| formula | symmetry | case | method | remark | result |
|---|---|---|---|---|---|
| zinc hydrazinecarboxylate | Pc, No. 7 | hole transport | HSE06 with spin–orbit coupling | - | Seebeck coefficient (1e+18 cm⁻³ doping, 600 K) 764 μV/K; Seebeck coefficient (1e+19 cm⁻³ doping, 600 K) 566 μV/K; Seebeck coefficient (1e+20 cm⁻³ doping, 600 K) 370 μV/K; Seebeck coefficient (1e+21 cm⁻³ doping, 600 K) 182 μV/K |
| Ba5SeS4 | Immm, No. 71 | conduction-band electrons | r²SCAN with spin–orbit coupling | - | Seebeck coefficient (1e+18 cm⁻³ doping, 600 K) -591 μV/K; Seebeck coefficient (1e+19 cm⁻³ doping, 600 K) -394 μV/K; Seebeck coefficient (1e+20 cm⁻³ doping, 600 K) -205 μV/K; Seebeck coefficient (1e+21 cm⁻³ doping, 600 K) -65 μV/K |
| lanthanum nickel oxide (La4NiO8) | Cmmm, No. 65 | hole transport | r²SCAN+U with spin–orbit coupling | The undoped crystal's own electrons and holes change the coefficient by 10 μV/K or more up to 10¹⁹ per cm³ at 900 K, and the second set's often at heavier doping and lower temperature too. Those values hang on the gap, and on giving electrons and holes the same relaxation time. HSE06 gives these bands a gap of 2.18 eV | Seebeck coefficient (1e+18 cm⁻³ doping, 600 K) 790 μV/K; Seebeck coefficient (1e+19 cm⁻³ doping, 600 K) 594 μV/K; Seebeck coefficient (1e+20 cm⁻³ doping, 600 K) 395 μV/K; Seebeck coefficient (1e+21 cm⁻³ doping, 600 K) 195 μV/K |
| rock-salt titanium carbide | - | conduction-band electrons | HSE06 with spin–orbit coupling | - | Seebeck coefficient (1e+18 cm⁻³ doping, 600 K) -6 μV/K; Seebeck coefficient (1e+19 cm⁻³ doping, 600 K) -6 μV/K; Seebeck coefficient (1e+20 cm⁻³ doping, 600 K) -6 μV/K; Seebeck coefficient (1e+21 cm⁻³ doping, 600 K) -6 μV/K |
| SrSiN2 | P21/c, No. 14 | hole transport | r²SCAN with spin–orbit coupling | - | Seebeck coefficient (1e+18 cm⁻³ doping, 600 K) 684 μV/K; Seebeck coefficient (1e+19 cm⁻³ doping, 600 K) 487 μV/K; Seebeck coefficient (1e+20 cm⁻³ doping, 600 K) 294 μV/K; Seebeck coefficient (1e+21 cm⁻³ doping, 600 K) 134 μV/K |
| Ag3SiP7 | P21/m, No. 11 | hole transport | r²SCAN with spin–orbit coupling | The undoped crystal's own electrons and holes change the coefficient by 10 μV/K or more up to 10¹⁸ per cm³ at 600 K and up to 10¹⁹ at 900 K, and the second set's often at heavier doping and lower temperature too. Those values hang on the gap, and on giving electrons and holes the same relaxation time. r2SCAN usually makes a gap too narrow. HSE06 gives these bands a gap of 0.96 eV | Seebeck coefficient (1e+18 cm⁻³ doping, 600 K) 493 μV/K; Seebeck coefficient (1e+19 cm⁻³ doping, 600 K) 398 μV/K; Seebeck coefficient (1e+20 cm⁻³ doping, 600 K) 210 μV/K; Seebeck coefficient (1e+21 cm⁻³ doping, 600 K) 75 μV/K |
| LaAsP4 | P21/m | electrons | HSE06 with spin–orbit coupling | - | Seebeck coefficient (1e+18 cm⁻³ doping, 600 K) -476 μV/K; Seebeck coefficient (1e+19 cm⁻³ doping, 600 K) -292 μV/K; Seebeck coefficient (1e+20 cm⁻³ doping, 600 K) -124 μV/K |
| KAs4O6Cl | P6/mmm | holes | HSE06 with spin–orbit coupling | - | Seebeck coefficient (1e+18 cm⁻³ doping, 600 K) 755 μV/K; Seebeck coefficient (1e+19 cm⁻³ doping, 600 K) 556 μV/K; Seebeck coefficient (1e+20 cm⁻³ doping, 600 K) 358 μV/K; Seebeck coefficient (1e+21 cm⁻³ doping, 600 K) 162 μV/K |